Calculated properties

Crystal	Symmetry	Method	Maximum local spin moment [μB]
Ce₄Se₃O₄	Amm2	PBEsol	0.653